compound  system  functional  remark  result
OH-terminated wz-CoO(0001), 5.7 bridge-bonded OH per nm², a model for cobalt's native oxide  reaction Ru(tmm)(CO)3 → Ru(tmm)(CO)2* + CO (Ru(tmm)(CO)3 = tricarbonyl(trimethylenemethane)ruthenium) at a full inhibitor layer of (dimethylamino)trimethylsilane (bound by SiMe3(NMe2) + H* → SiC3H9* + C2H7N; 2.8 per nm²), 1.40 nm² cell, gas at 10 Pa  transition-state theory on rev-vdW-DF2//r2SCAN+rVV10  not checked against measurements; from a constrained structure, not a true saddle; the final products' energy is unknown; this method nearly closes the oxide's gap; with estimated vibrations  log10 of the net rate per site in s⁻¹, ignoring competing reactions (150 °C) -40.1; log10 of the net rate per site in s⁻¹, ignoring competing reactions (250 °C) -32.6; log10 of the net rate per site in s⁻¹, ignoring competing reactions (350 °C) -27.4
amorphous HfO2 with 6.7 OH per nm²  reaction O-[C5H10F3Si]* + Hf(NMe2)4 → O-Hf(NMe2)3* + [C5H10F3Si]NMe2 (Hf(NMe2)4 = tetrakis(dimethylamido)hafnium) at a full inhibitor layer of (dimethylamino)dimethyl(3,3,3-trifluoropropyl)silane (bound by SiMe2(C2H4CF3)(NMe2) + H* → SiC5H10F3* + C2H7N; 1.7 per nm²), less one molecule per cell,, 1.19 nm² cell, gas at 10 Pa  transition-state theory on HSE06-D3(BJ)//r2SCAN+rVV10  not checked against measurements; an unconfirmed saddle; one patch of a glass that a learned potential made; with estimated vibrations  log10 of the rate constant of the reaction from the adsorbed state in s⁻¹ (250 °C) -7.4
amorphous Si2N2O surface model with NH2, OH and NH groups at respective areal densities of 1.7, 3.4 and 3.4 nm⁻²  tricarbonyl(2,3-dimethylbutadiene)ruthenium adsorbed, 1.18 nm² cell  r2SCAN+rVV10  one patch of a glass that a learned potential made; the slab has a lower form  shortest distance from the molecule's H to the surface's O 2.36 Å; net Bader charge of the adsorbed molecule -0.01 e
TiN(111), with a full layer of O in the places of the next N, and H on one O in three  bis(acetylacetonato)dicarbonylruthenium adsorbed, 1.62 nm² cell, gas at 10 Pa  transition-state theory on r2SCAN+rVV10  not checked against measurements  log10 of the equilibrium fractional coverage by the intact molecule, ignoring reactions (250 °C) -7.9
bare Cu(111) slab  reaction [C4H9S]* + Ru(EtCp)(NC4H4) → EtCp* + [C4H9S]Ru(NC4H4) (Ru(EtCp)(NC4H4) = (ethylcyclopentadienyl)(pyrrolyl)ruthenium) at a full inhibitor layer of butanethiol (bound by BuSH → C4H9S* + ½ H2; 6.1 per nm²), 1.48 nm² cell, gas at 10 Pa  transition-state theory on r2SCAN+rVV10  not checked against measurements; a structure isn't fully relaxed; a surface atom is drawn up, over an unknown barrier; an inhibitor lifts off the surface, over an unknown barrier; from a constrained structure, not a true saddle; with estimated vibrations  log10 of the prefactor of the reaction from the adsorbed state in s⁻¹ (250 °C) 13.6; log10 of the rate constant of the reaction from the adsorbed state in s⁻¹ (250 °C) -35.2
bare W(110)  W(CO)6 adsorbed on a full inhibitor layer of aniline (bound by aniline → C6H6N* + ½ H2; 2.7 per nm²), 1.48 nm² cell  rev-vdW-DF2//r2SCAN+rVV10  not checked against measurements  molecular adsorption energy (negative if bound) -0.50 eV
(0001) surface of ruthenium with all fcc hollow sites occupied by hydrogen atoms  reaction Ru(tmm)(CO)3 → Ru(CO)3* + tmm* (Ru(tmm)(CO)3 = tricarbonyl(trimethylenemethane)ruthenium), 1.01 nm² cell, gas at 10 Pa  transition-state theory on r2SCAN+rVV10  this method missed its lab check on sticking probabilities; another reaction may be faster; the product can fall back, so it assumes a further step that takes 1 s; the saddle may be that of another motion; with estimated vibrations  log10 of the net rate per site in s⁻¹, ignoring competing reactions (150 °C) -19.5; log10 of the net rate per site in s⁻¹, ignoring competing reactions (250 °C) -18.4; log10 of the net rate per site in s⁻¹, ignoring competing reactions (350 °C) -17.7; log10 of the net rate per site in s⁻¹, ignoring competing reactions (450 °C) -17.1
bare cubic TaN(100), distorted  reaction [C2H3O2]* + Ta(NMe2)5 → NMe2* + [C2H3O2]Ta(NMe2)4* (Ta(NMe2)5 = pentakis(dimethylamido)tantalum) at a full inhibitor layer of acetic acid (bound by AcOH → C2H3O2* + ½ H2; 5.2 per nm²), 1.54 nm² cell, gas at 10 Pa  transition-state theory on optB88-vdW//r2SCAN+rVV10  not checked against measurements; a structure isn't fully relaxed; from a constrained structure, not a true saddle; the ideal slab's distortion is peculiar to this cell; with estimated vibrations  log10 of the reaction probability per collision (250 °C) -41.0
amorphous WO3 with 4.1 OH per nm² (a model of tungsten's native oxide), carrying the product of O-H* + Ru(EtCp)(dmpd) → O-Ru(EtCp)* + Hdmpd  reaction Ru(EtCp)* + H2 → RuH(EtCp)* + H* (with that H on an atom that held the fragment), 1.46 nm² cell, gas at 10 Pa  transition-state theory on r2SCAN+rVV10  not checked against measurements; one patch of a glass that a learned potential made; the adsorbed and transition states count from slightly different forms of the surface; the precursor's own reaction is doubtful; the product can fall back, so it assumes a further step that takes 1 s; the reference surface relaxed to a lower form  log10 of the net rate per site in s⁻¹, ignoring competing reactions (150 °C) -14.4; log10 of the net rate per site in s⁻¹, ignoring competing reactions (250 °C) -13.6; log10 of the net rate per site in s⁻¹, ignoring competing reactions (350 °C) -13.1; log10 of the net rate per site in s⁻¹, ignoring competing reactions (450 °C) -12.8
amorphous Al2O3 with 7.2 OH/nm²  reaction WF6 → WF5* + F* at a full inhibitor layer of (dimethylamino)trimethylsilane (bound by SiMe3(NMe2) + H* → SiC3H9* + C2H7N; 2.7 per nm²), 1.11 nm² cell, gas at 10 Pa  transition-state theory on optB88-vdW//r2SCAN+rVV10  not checked against measurements; one patch of a glass that a learned potential made; the product can fall back, so it assumes a further step that takes 1 s; the slab has a lower form; with estimated vibrations  log10 of the net rate per site in s⁻¹, ignoring competing reactions (250 °C) -20.4; log10 of the net rate per site in s⁻¹, ignoring competing reactions (400 °C) -18.8; log10 of the net rate per site in s⁻¹, ignoring competing reactions (550 °C) -17.7
bare TiC(100)  reaction Ru(dmbd)(CO)3 → Ru(dmbd)(CO)2* + CO* (Ru(dmbd)(CO)3 = tricarbonyl(2,3-dimethylbutadiene)ruthenium), 1.21 nm² cell  rev-vdW-DF2//r2SCAN+rVV10  r2SCAN+rVV10 missed its lab check on barriers  activation barrier (from the adsorbed state) 0.99 eV; transition-state energy (relative to the separated reactants) -0.80 eV
Cu2O(100) with 5.6 bridging OH per nm² (a model of copper's native oxide), carrying the product of Ru(C6H6)(chd) → C12H13Ru* + H* (by C-H scission, and then H2O leaves to the gas, taking the surface's OH with it)  H2 adsorbed, 1.43 nm² cell  transition-state theory on HSE06-D3(BJ)//r2SCAN+rVV10  not checked against measurements; the precursor's own reaction is doubtful  log10 of the rate constant of molecular desorption in s⁻¹ (150 °C) 12.8; log10 of the rate constant of molecular desorption in s⁻¹ (250 °C) 12.9; log10 of the rate constant of molecular desorption in s⁻¹ (350 °C) 12.9; log10 of the rate constant of molecular desorption in s⁻¹ (450 °C) 12.9